First-principles data

* Ag2Ga2TeSe3 (space group C2), hydrogen interstitial: the study of a defect (r²SCAN+rVV10, against HSE06's band edges) energy of formation of the defect with the Fermi energy at the gap centre, in the growth limit that favours it 1.57 eV
* In5Al7S18 (space group P1), Be on Al's site: the study of a defect (r²SCAN, against HSE06's band edges) energy of formation of the defect with the Fermi energy at the gap centre, in the growth limit that favours it 0.66 eV
* KB5C (space group P4mm), hydrogen interstitial: the study of a defect (r²SCAN+rVV10, against HSE06's band edges) energy of formation of the defect with the Fermi energy at the gap centre, in the growth limit that favours it 2.24 eV, defect formation energy of interstitial hydrogen in the +1 charge state for E_F at the top of the valence band 1.44 eV
* BeSiAs2 (space group Pmc21), hydrogen interstitial: the study of a defect (r²SCAN+rVV10, against HSE06's band edges) energy of formation of the defect with the Fermi energy at the gap centre, in the growth limit that favours it 2.05 eV